A substitutional Sc impurity at the Ba site (Sc_{Ba}) in triclinic Ba2LaRuO6 (barium lanthanum ruthenium oxide) in P-1 (1/6 substitution) was studied in PET-OMat-S+D3(BJ) (machine-learned potential) (remark: not the ground state), where its energy of substitution equals 0.10 eV.

A substitutional In impurity at the Al site (In_{Al}) in tetragonal AgCuAl2S4 (silver copper aluminum sulfide) in I-42m (1/8 substitution) was studied in hybrid DFT (HSE06) (remark: doubtful: it includes the strain energy of another functional's geometry), where its energy of substitution equals 1.34 eV.

Within hybrid DFT (HSE06), a substitutional Zn impurity at the Al site (Zn_{Al}) in tetragonal Hf-Ga-Al compound HfGaAl2 in I4/mmm (1/18 substitution) is found to have an energy of substitution of 0.61 eV.

Si substituting for Al (4-fold site) in RuPtAl4 in R-3m (1 in 16) was studied in PET-OMat-S (machine-learned potential), where its energy of substitution equals 0.27 eV.

Within rMS-RPBEl, Ge substituting for Pd in TiPd2 in I4/mmm (1 in 18) (remark: doubtful: it includes the strain energy of another functional's geometry) is found to have an energy of substitution of -0.83 eV.

P substituting for As in Cs2Al2As2O9 in P-1 (1 in 8) was studied in PET-OMat-S (machine-learned potential) (remark: doubtful: the cell isn't fully relaxed), where its energy of substitution equals -4.00 eV.

Li substituting for Ge in WGe2 in I4/mmm (1 in 18) was studied in hybrid DFT (HSE06) (remark: doubtful: it includes the strain energy of another functional's geometry), where its energy of substitution equals 0.19 eV.

As substituting for S in Zr5S2Se8 in P-1 (1 in 4) was studied in HSE06+D3(BJ) (remark: doubtful: it includes the strain energy of another functional's geometry), where its energy of substitution equals 2.84 eV.

Within DFT (r2SCAN), a substitutional Cd impurity at the Ag site (Cd_{Ag}) in tetragonal Au-Ag-Sn compound Au2AgSn in P4/mmm (1/8 substitution) is found to have an energy of substitution of -0.17 eV.

Within hybrid DFT (HSE06), a substitutional Ge impurity at the As site (Ge_{As}) (site 2 of 2) in tetragonal Ti3Ni4As4 (titanium nickel arsenide) in I-42m (1/12 substitution) (remark: doubtful: it includes the strain energy of another functional's geometry) is found to have an energy of substitution of 1.29 eV.

A substitutional Sb impurity at the Hg site (Sb_{Hg}) in tetragonal AgHg2AlS4 (silver mercury aluminum sulfide) in I-42m (1/8 substitution) was studied in DFT (PBEsol), where its energy of substitution equals 1.57 eV.

Cd substituting for Bi in Zn2BiVO6 in P-1 (1 in 4) was studied in DFT (r2SCAN), where its energy of substitution equals 2.25 eV.

Within DFT (PBEsol), O substituting for C in Ta3Al2C in P4132 (1 in 4) is found to have an energy of substitution of -2.07 eV.

A substitutional Se impurity at the Sb site (Se_{Sb}) in monoclinic Cs2SnSb2 (cesium tin antimonide) in C2/c (1/12 substitution) was studied in DFT (r2SCAN), where its energy of substitution equals -0.74 eV.

Within DFT (PBEsol), a substitutional Li impurity at the Ni site (Li_{Ni}) in cubic Co-Ni-Zn compound CoNiZn2 in Fm-3m (1/8 substitution) is found to have an energy of substitution of 0.13 eV.

Within DFT (PBEsol), a substitutional S impurity at the O site (S_{O}) (site 12 of 13) in monoclinic Ta3V3O13 (tantalum vanadium oxide) in Cm (1/26 substitution) (remark: doubtful: it relaxed to a cell whose proportions differ from the given one's by over 8%) is found to have an energy of substitution of 4.61 eV.

Within PET-OMat-S (machine-learned potential), a substitutional Pb impurity at the Al site (Pb_{Al}) (site 2 of 3) in monoclinic ordered In0.25Ga0.375Al0.375P in Pm (1/6 substitution) is found to have an energy of substitution of 2.12 eV.

A substitutional As impurity at the Si site (As_{Si}) (next to 2 C) in tetragonal Si4C in I41/amd (1/40 substitution) was studied in DFT (PBEsol), where its energy of substitution equals 0.64 eV.

A substitutional Cu impurity at the Mn site (Cu_{Mn}) in orthorhombic lithium manganese phosphate in Cmcm (1/4 substitution) was studied in DFT (PBEsol) (remark: not the ground state), where its energy of substitution equals 1.63 eV.

Within WC, Cr substituting for Ta in Ta2O5 in Cmmm (1 in 8) (remark: doubtful: it includes the strain energy of another functional's geometry) is found to have an energy of substitution of 4.77 eV.

Within hybrid DFT (HSE06), a substitutional Ni impurity at the Cu site (Ni_{Cu}) in cubic YCu6O8Cl in Fm-3m (1/12 substitution) (remark: doubtful: it includes the strain energy of another functional's geometry) is found to have an energy of substitution of -1.40 eV.

Nb substituting for Hf in K2HfPoO6 in Fm-3m (1 in 4) was studied in PET-MAD-S 1.6 (machine-learned potential), where its energy of substitution equals 0.91 eV.

Within SevenNet-l3i5 (machine-learned potential), a substitutional Mg impurity at the Zn site (Mg_{Zn}) (next to 4 Nb and 8 Zn) in tetragonal Zr-Nb-Zn compound ZrNbZn6 in P4/mmm (1/24 substitution) is found to have an energy of substitution of 0.44 eV.

Within DFT (PBEsol), a substitutional Sn impurity at the In site (Sn_{In}) (site 7 of 7) in monoclinic In7AsSb6 in Cm (1/21 substitution) is found to have an energy of substitution of 0.55 eV.

Within DFT (PBEsol), a substitutional Ca impurity at the Gd site (Ca_{Gd}) in Heusler GdPd2In (1/8 substitution) is found to have an energy of substitution of 0.56 eV.

Within SCAN, a substitutional Cd impurity at the Al site (Cd_{Al}) in hexagonal La-Y-Pd-Al compound LaYPd4Al2 in P-6m2 (1/8 substitution) (remark: doubtful: it includes the strain energy of another functional's geometry) is found to have an energy of substitution of 1.18 eV.

As substituting for Si in CaAl2Si2 in P63/mmc (1 in 12) was studied in hybrid DFT (HSE06), where its energy of substitution equals -1.03 eV.

Within DFT-LDA, a substitutional O impurity at the S site (O_{S}) (site 1 of 3) in trigonal Ti3InS6 (titanium indium sulfide) in P-3m1 (1/24 substitution) (remark: doubtful: it includes the strain energy of another functional's geometry) is found to have an energy of substitution of -2.13 eV.

Within optB88-vdW, Hg substituting for Ga in Ir7Ga in Fm-3m (1 in 4) (remark: doubtful: it includes the strain energy of another functional's geometry) is found to have an energy of substitution of 2.52 eV.

Within DFT (r2SCAN), a substitutional Sb impurity at the Se site (Sb_{Se}) in rhombohedral KBiSeTe in R3m (1/7 substitution) is found to have an energy of substitution of 2.30 eV.

A substitutional Cd impurity at the Au site (Cd_{Au}) in triclinic AuSb2S2 in P-1 (1/6 substitution) was studied in rVV10, where its energy of substitution equals 0.37 eV.

A substitutional Sc impurity at the Zr site (Sc_{Zr}) (next to 2 N and 2 Ru) in orthorhombic Zr4RuN2 (zirconium ruthenium nitride) in Cmcm (1/16 substitution) was studied in r2SCAN+SOC, where its energy of substitution equals 0.21 eV.